DFT results

Calculations on substitutional Si on the Sn site in ordered Sn₀.₂₅Ge₀.₇₅ [R3̄m] (1 in every 8 substituted) with optB88-vdW (remark: doubtful: it includes the strain energy of another functional's geometry) yield an energy of substitution of 0.1 eV.